DFT results

PET-OMAD-S (machine-learned potential) gives a neutral Al vacancy (next to 4 As) in Al4NAs3 (C2) (48-atom cell, from the pure elements) a defect formation enthalpy ΔHf of 2.29 eV. GGA-PBEsol predicts that RbSrSb (P4/nmm) has an atomic volume of 44.3 Å³/atom. r²SCAN gives Au substituting for Zn (next to 5 Ir, 1 Sr and 4 Zn) in SrIr5Zn7 (C2) (1 in 14) a lattice parameter along the a axis of 10.37 Å, a b of 8.659 Å, a c-axis lattice parameter of 5.476 Å, an average of the 10 shortest interatomic distances from the doping site of 2.813 Å and an atomic volume change ΔΩ/Ω0 of 0.847 %. LDA predicts that a (100)-oriented PbB₂Se₄ surface (I422) (t_film = 7.4 Å) has an ionization potential (IP) of 5.72 eV. GGA-PBEsol predicts that a (100)-oriented BaTiRhP₂ surface (I4̄m2) (t_film = 7.9 Å) has a N(E) within ~0.2 eV of EF of 0.703 states/eV per atom. GGA-PBEsol predicts that a (110)-oriented Hf₅Co₄Zn surface (P4/mmm) (t_film = 6.7 Å) has a surface formation energy of 1.87 J m-2. r2SCAN+D3(BJ) predicts that Mo3Re2S10 (Cm) has a lattice parameter along the a axis of 17.80 Å, a b of 3.150 Å, a c-axis lattice parameter of 9.614 Å, a crystallographic density Dx of 6.089 g/cm^3, an average distance from each atom to its closest neighbor of 2.380 Å and a cell angle beta (conventional cell) of 96.97 degrees. LDA gives a sheet of SnGeSb4Te8 (C2/m) (1 layer) an ionization potential (IP) of 4.75 eV.